First-principles data

crystal  space group  theory  Young's modulus (Y) [GPa]
InSi2P  Pmn21  r2SCAN+rVV10  121